We ran HSE06+D3 on KV4O10 [Cmcm] and found that its net magnetic moment is 0.01 μB/atom. We ran RPBE on Ni2LuB2C [#139] and found that its net magnetic moment is 0.00 μB/atom. When EuGa2Se4 [Fddd] is calculated with revPBE, the net magnetic moment is 0.00 μB/atom. When A15 SnV3 is calculated with RPBE, the net magnetic moment is 0.00 μB/atom. Measurements on MgFe2O4 (spinel, Fd-3m) find a saturation moment per atom of 0.157 μB (0 K). When MgFe2O4 [Imma] is calculated with PBE+U, the net magnetic moment is 0.00 μB/atom. We ran BEEF-vdW on C14 HfMn2 [P63/mmc] (remark: in its own antiferromagnetic order) and found that its net magnetic moment is 0.00 μB/atom. When TaPbSe2 [#187] is calculated with revPBE, the net magnetic moment is 0.00 μB/atom. We ran DFT (PBE) on hexagonal Mn5Si3 [#193] (remark: in its own antiferromagnetic order) and found that its net magnetic moment is 0.00 μB/atom.